Calculated properties

Crystal	Symmetry	Functional	4d orbital population per Mo atom (occupied states)	Normalized first moment of the occupied Mo 4d projected density of states about E_F [eV]
TaNbVMo	Imm2	r2SCAN	5.4	-2.06